| crystal | space group | functional | theoretical minimum direct band gap [eV] | crystal density [g/cc] | E_compound − E_competing phases [meV/atom] |
|---|---|---|---|---|---|
| BaGa2O4 | Cm | HSE06 | 4.96 | 4.78 | 80 |